Computed values

According to r2SCAN+rVV10 on rev-vdW-DF2 geometries, an ordered monolayer of the thiol C7H8S (R-SH → RS* + H*, R = benzyl, H* on a surface anion) on bare (001) surface of the monoclinic polymorph of HfO2 (remark: not checked against measurements; the surface may rebuild to a lower form; a small difference, which magnifies errors; at one density or more, includes a rearrangement of the surface) has a reaction energy per added molecule (on going from 2.53 to 3.79 per nm², negative if favourable) of -1.9 eV.

At the BEEF-vdW on rev-vdW-DF2 geometries level, an ordered monolayer of the phosphonic acid C18H39O3P (R-PO(OH)2 → RPO3* + H2, R = octadecyl) on adsorbate-free Ni(111) surface (remark: not checked against measurements; a small difference, which magnifies errors) shows a reaction energy per added molecule (on going from 3.21 to 3.85 per nm², negative if favourable) of 0.3 eV and a reaction energy per added molecule (on going from 3.85 to 4.81 per nm², negative if favourable) of -1.2 eV.

At the rev-vdW-DF2 level, an ordered monolayer of the carboxylic acid C5H10O2 (R-COOH → RCOO* + ½ H2, R = butyl) on bare WC(0001), ending in W (remark: not checked against measurements; a small difference, which magnifies errors; at one density or more, a carboxylate has bent over, and binds through its carbon too) shows a reaction energy per added molecule (on going from 3.90 to 4.55 per nm², negative if favourable) of -2.5 eV and a reaction energy per added molecule (on going from 4.55 to 5.47 per nm², negative if favourable) of -2.8 eV.

According to rev-vdW-DF2, an ordered monolayer of the carboxylic acid C19H38O2 (R-COOH → RCOO* + ½ H2, R = octadecyl) on adsorbate-free Ta(110) surface (remark: not checked against measurements; a small difference, which magnifies errors; at one density or more, a carboxylate has bent over, and binds through its carbon too) has a reaction energy per added molecule (on going from 3.72 to 4.35 per nm², negative if favourable) of -3.2 eV and a reaction energy per added molecule (on going from 4.35 to 5.21 per nm², negative if favourable) of -3.8 eV.